Computed values

NiZnAs2Te2 (Pmn21)
functional: DFT-PBEsol
unit-cell edge length a: 4.357 Å
length of lattice vector b: 12.42 Å
unit-cell parameter c: 5.420 Å
mass density: 5.992 g/cm³
average nearest-neighbor distance ⟨dNN⟩: 2.392 Å
min. internuclear distance: 2.202 Å

Sb4S3Te3 (P1)
functional: PBE0@PBE
calculated maximum bandgap in the neighbourhood of the Fermi energy: 1.145 eV
calculated energy gap between occupied and unoccupied states: 1.145 eV

potassium sodium gold oxide KNa5Au2O2 (I4/mmm)
functional: DFT-PBEsol
Hill-averaged shear modulus GH: 19.44 GPa
Young's modulus E in the Hill approximation: 48.40 GPa
largest normal-mode wavenumber at the simulation cell's Brillouin-zone center: 355.3 cm-1

α-Sn, neutral vacancy (V_Sn), 32-atom host supercell, chemical potentials taken from the elemental phases
functional: DFT-PBEsol
remark: doubtful
defect formation energy: 1.87 eV
observed: Sn (I41/amd): vacancy formation energy 0.5 eV (polycrystal, cast sample, positron annihilation)